{"formula": "Bi2TlAgO7", "sg": "I-4m2, no. 119", "case": "P = 2.5 GPa", "xc": "PBEsol", "density of states within about 0.4 eV of the Fermi energy [states/eV per atom]": 0.296}
{"formula": "Pt4S3Se3Te2", "sg": "Pm, no. 6", "case": "uniaxial strain ∥ [100]: +4.5%", "xc": "rSCAN", "density of states within about 0.4 eV of the Fermi energy [states/eV per atom]": 0.205}